Computed values

amorphous In-Ga-Zn-O (In:Ga:Zn = 2:1:1), In atom (bonded to 5 O; 3.64 Å from the defect) at interstitial H (charge +1; as a hydroxyl; nearest metals Zn at 2.5 Å, Ga at 2.5 Å, In at 2.6 Å, Ga at 2.7 Å and In at 2.8 Å)
functional: r²SCAN
remark: such values missed their lab check, which had only other elements; a learned potential made the glass
indium-115 quadrupolar coupling C_Q: -185 MHz
η (EFG): 0.47